Computed values

Task: estimate the HSE06 result for Hf-site W in ferroelectric orthorhombic hafnia (lowest formation energy configuration for each q) (remark: the supercell may bias an open shell's anisotropy; not checked against measurements).
Answer: lowest principal elastic dipole moment at charge 0 (positive sign: defect expands the lattice) -4.3 eV, intermediate principal elastic dipole component, charge 0 (sign convention: positive = expansive) -3.2 eV and highest principal component of the elastic dipole tensor, P$_{max}$ (charge state 0, positive for expansion of the host) -3.0 eV